Formula, Space group, Case, Functional, Remark, Result
cubic BeCd3Se4, "P-43m, #215", "In at the Cd position (InCd), in the growth limit that most favours this defect", r²SCAN+rVV10 with HSE06 band edges, -, E_form at the VBM (q = +1) -1.30 eV; E_form at the VBM (q = 0) 0.80 eV; E_form at the VBM (q = -1) 3.32 eV
monoclinic HfO2, P21/c, Mg on Hf's site next to Sr on Hf's site, HSE06, the host may rearrange around Mg_Hf–Sr_Hf(+1); a lower state of Mg_Hf–Sr_Hf(+1) may be missing, total spin moment for q = +1 1 Bohr magnetons